{"formula": "Ti4BN2", "sg": "Cmcm", "xc": "r²SCAN", "density [g/cm3]": 4.98, "formation energy ΔEcp relative to the most competing phases [meV per atom]": 26, "cohesion energy [eV per atom]": 6.37, "D(EF) [per eV per atom]": 0.36}
{"formula": "intermetallic TiBi4", "sg": "P4/mcc", "xc": "r²SCAN+rVV10", "density [g/cm3]": 10.05, "formation energy ΔEcp relative to the most competing phases [meV per atom]": 70, "cohesion energy [eV per atom]": 3.07, "D(EF) [per eV per atom]": 0.68}
{"formula": "TlSn2Br5", "sg": "I4/mcm", "xc": "r²SCAN+rVV10", "density [g/cm3]": 5.71, "formation energy ΔEcp relative to the most competing phases [meV per atom]": -17, "cohesion energy [eV per atom]": 2.97}
{"formula": "CdInAsS", "sg": "R3m", "xc": "r²SCAN", "density [g/cm3]": 5.14, "formation energy ΔEcp relative to the most competing phases [meV per atom]": 20, "cohesion energy [eV per atom]": 2.89}
{"formula": "Ti32C24N8S", "sg": "Cm", "case": "ISPIN = 1", "xc": "r²SCAN", "density [g/cm3]": 4.99, "cohesion energy [eV per atom]": 6.92, "D(EF) [per eV per atom]": 0.264}
{"formula": "Hf2NbC3 (hafnium niobium carbide)", "sg": "P-3m1", "xc": "r²SCAN", "density [g/cm3]": 11.16, "formation energy ΔEcp relative to the most competing phases [meV per atom]": 12, "cohesion energy [eV per atom]": 7.94, "D(EF) [per eV per atom]": 0.17}
{"formula": "Hf12Sn3TaO32", "sg": "C2", "xc": "r²SCAN", "density [g/cm3]": 9.01, "formation energy ΔEcp relative to the most competing phases [meV per atom]": 64, "cohesion energy [eV per atom]": 7.19}
{"formula": "La6Co2Ag", "sg": "Immm", "xc": "r²SCAN", "density [g/cm3]": 6.87, "formation energy ΔEcp relative to the most competing phases [meV per atom]": 27, "cohesion energy [eV per atom]": 4.07, "D(EF) [per eV per atom]": 0.79}
{"formula": "Ga2Al4O9 (gallium aluminum oxide)", "sg": "P-3c1", "xc": "r²SCAN", "density [g/cm3]": 4.88, "formation energy ΔEcp relative to the most competing phases [meV per atom]": 14, "cohesion energy [eV per atom]": 5.91}
{"formula": "Pt32Si16F", "sg": "P4/mmm", "case": "ISPIN = 1", "xc": "r²SCAN", "density [g/cm3]": 14.93, "cohesion energy [eV per atom]": 6.00, "D(EF) [per eV per atom]": 0.243}
{"formula": "TbSeI", "sg": "Pmmn", "xc": "rev-vdW-DF2", "density [g/cm3]": 5.76, "formation energy ΔEcp relative to the most competing phases [meV per atom]": 12}
{"formula": "MoN2 (molybdenum nitride)", "sg": "P-6m2", "xc": "r²SCAN", "density [g/cm3]": 7.26, "formation energy ΔEcp relative to the most competing phases [meV per atom]": 40, "cohesion energy [eV per atom]": 5.46}
{"formula": "La6BO6N3", "sg": "Cmcm", "xc": "r²SCAN", "density [g/cm3]": 6.48, "formation energy ΔEcp relative to the most competing phases [meV per atom]": -19, "cohesion energy [eV per atom]": 6.74, "experimental value": "density = 6.437 g/cm³ (orthorhombic, calculated from X-ray cell)"}
{"formula": "PuGe3 (plutonium germanide)", "sg": "Pm-3m", "xc": "r²SCAN", "density [g/cm3]": 9.94, "formation energy ΔEcp relative to the most competing phases [meV per atom]": 17, "cohesion energy [eV per atom]": 4.11, "D(EF) [per eV per atom]": 0.79, "experimental value": "density = 10.07 g/cm³ (AuCu3 type, X-ray)"}
{"formula": "Sr16FeCr7Sb8O48", "sg": "I4/m", "xc": "r²SCAN+U", "density [g/cm3]": 6.03, "formation energy ΔEcp relative to the most competing phases [meV per atom]": 0}
{"formula": "Hf2NiGe (hafnium nickel germanide)", "sg": "P2_1/m", "xc": "r²SCAN", "density [g/cm3]": 11.71, "formation energy ΔEcp relative to the most competing phases [meV per atom]": 39, "cohesion energy [eV per atom]": 5.97, "D(EF) [per eV per atom]": 0.61}
{"formula": "Sr4Mg4Co3Sn(PO4)8", "sg": "P1", "xc": "r²SCAN+U", "density [g/cm3]": 3.96, "formation energy ΔEcp relative to the most competing phases [meV per atom]": 44}
{"formula": "HfZr2C2 (hafnium zirconium carbide)", "sg": "C2/m", "xc": "r²SCAN", "density [g/cm3]": 8.27, "formation energy ΔEcp relative to the most competing phases [meV per atom]": 3, "cohesion energy [eV per atom]": 7.49, "D(EF) [per eV per atom]": 0.37}
{"formula": "KGdW2O8 (potassium gadolinium tungsten oxide)", "sg": "C2/c", "xc": "r²SCAN+U", "density [g/cm3]": 7.14, "formation energy ΔEcp relative to the most competing phases [meV per atom]": -42, "experimental value": "density = 7.27 g/cm³ (single crystal)"}
{"formula": "YRuSi (yttrium ruthenium silicide)", "sg": "Pnma", "xc": "r²SCAN", "density [g/cm3]": 6.76, "formation energy ΔEcp relative to the most competing phases [meV per atom]": 20, "cohesion energy [eV per atom]": 5.89, "D(EF) [per eV per atom]": 0.76}
{"formula": "Ag11CuV12F72", "sg": "C2/m", "xc": "r²SCAN", "density [g/cm3]": 3.79, "formation energy ΔEcp relative to the most competing phases [meV per atom]": 15, "cohesion energy [eV per atom]": 4.16}
{"formula": "Zr7Ta8VC16 (zirconium tantalum vanadium carbide)", "sg": "P-1", "xc": "r²SCAN", "density [g/cm3]": 10.23, "formation energy ΔEcp relative to the most competing phases [meV per atom]": 25, "cohesion energy [eV per atom]": 8.03, "D(EF) [per eV per atom]": 0.26}
{"formula": "intermetallic Hf3CuGa3", "sg": "C2/m", "xc": "r²SCAN+rVV10", "density [g/cm3]": 11.15, "formation energy ΔEcp relative to the most competing phases [meV per atom]": 20, "cohesion energy [eV per atom]": 5.29, "D(EF) [per eV per atom]": 0.62}
{"formula": "Nb4WSe10 (niobium tungsten selenide)", "sg": "R3m", "xc": "r²SCAN+rVV10", "density [g/cm3]": 6.75, "formation energy ΔEcp relative to the most competing phases [meV per atom]": 13, "cohesion energy [eV per atom]": 5.08, "D(EF) [per eV per atom]": 0.32}